Simulation summary

| compound | symmetry | theory | remark | result |
|---|---|---|---|---|
| triclinic copper(II) niobate | #2 | MACE-MPA-0 (machine-learned potential) | not the ground state | shear modulus (Hill average) 45.48 GPa; Young's modulus (Hill average) 117.4 GPa; Poisson's ratio (Hill average) 0.291; longitudinal speed of sound in a polycrystal 5.618 km/s; transverse speed of sound in a polycrystal 3.052 km/s; elastic Debye temperature 430.6 K |
| tetragonal Cu2MnSiSe4 | #121 | DFT (LDA) | - | shear modulus (Hill average) 25.71 GPa; Young's modulus (Hill average) 69.47 GPa; elastic constant C11 100.0 GPa; elastic constant C12 72.50 GPa; elastic constant C13 64.21 GPa; elastic constant C33 98.05 GPa |
| rhombohedral Ba2LiO2Br | #166 | SevenNet-0 (machine-learned potential) | - | shear modulus (Hill average) 10.71 GPa; Young's modulus (Hill average) 29.43 GPa; elastic constant C11 52.82 GPa; elastic constant C12 30.75 GPa; elastic constant C13 28.92 GPa; elastic constant C33 70.04 GPa |
| orthorhombic CdHgSeTe | #24 | PET-MAD-S 1.6+D3(BJ) (machine-learned potential) | - | shear modulus (Hill average) 12.42 GPa; Young's modulus (Hill average) 34.06 GPa; Poisson's ratio (Hill average) 0.371; longitudinal speed of sound in a polycrystal 2.987 km/s; transverse speed of sound in a polycrystal 1.351 km/s; elastic Debye temperature 143.3 K |
| Li3SbSe2S2 | Fmm2 | PET-OMat-S+D3(BJ) (machine-learned potential) | - | shear modulus (Hill average) 13.54 GPa; Young's modulus (Hill average) 35.66 GPa; highest zone-centre vibration of the computed cell 427.5 cm⁻¹; energy of mixing from Li3SbS4 and Li3SbSe4 in the I-42m structure 1.830 meV/atom; Poisson's ratio (Hill average) 0.317; longitudinal speed of sound in a polycrystal 3.858 km/s |
| Zr2VB4 | Immm | PET-OMAD-S (machine-learned potential) | - | shear modulus (Hill average) 140.1 GPa; Young's modulus (Hill average) 339.2 GPa; Poisson's ratio (Hill average) 0.211; longitudinal speed of sound in a polycrystal 7.928 km/s; transverse speed of sound in a polycrystal 4.797 km/s; elastic Debye temperature 714.6 K |
| LiNb3O8 | Cm | SevenNet-0 (machine-learned potential) | - | shear modulus (Hill average) 36.94 GPa; Young's modulus (Hill average) 98.54 GPa; Poisson's ratio (Hill average) 0.334; longitudinal speed of sound in a polycrystal 6.010 km/s; transverse speed of sound in a polycrystal 3.002 km/s; elastic Debye temperature 416.4 K |
| orthorhombic Y2Ir2Ga | #71 | SevenNet-0 (machine-learned potential) | - | shear modulus (Hill average) 27.95 GPa; Young's modulus (Hill average) 78.06 GPa; Poisson's ratio (Hill average) 0.397; longitudinal speed of sound in a polycrystal 3.993 km/s; transverse speed of sound in a polycrystal 1.652 km/s; elastic Debye temperature 203.4 K |
| trigonal BiGaSeO6 | #149 | PET-OMat-S (machine-learned potential) | - | shear modulus (Hill average) 65.53 GPa; Young's modulus (Hill average) 170.0 GPa; elastic constant C11 258.3 GPa; elastic constant C12 117.9 GPa; elastic constant C13 84.51 GPa; elastic constant C33 190.8 GPa |
| chalcopyrite CuGaS2 | I-42d | DFT-r2SCAN | - | shear modulus (Hill average) 38.55 GPa; Young's modulus (Hill average) 100.6 GPa; elastic constant C11 116.6 GPa; elastic constant C12 69.50 GPa; elastic constant C13 71.28 GPa; elastic constant C33 118.4 GPa |
| Ir2Al2Ge | P-3m1 | MACE-MPA-0 (machine-learned potential) | - | shear modulus (Hill average) 70.94 GPa; Young's modulus (Hill average) 188.7 GPa; elastic constant C11 277.3 GPa; elastic constant C12 144.4 GPa; elastic constant C13 145.0 GPa; elastic constant C33 242.6 GPa |
| trigonal CsLaTe2O8 | #164 | MACE-MPA-0 (machine-learned potential) | - | shear modulus (Hill average) 11.20 GPa; Young's modulus (Hill average) 27.52 GPa; elastic constant C11 44.83 GPa; elastic constant C12 22.78 GPa; elastic constant C13 5.95 GPa; elastic constant C33 17.72 GPa |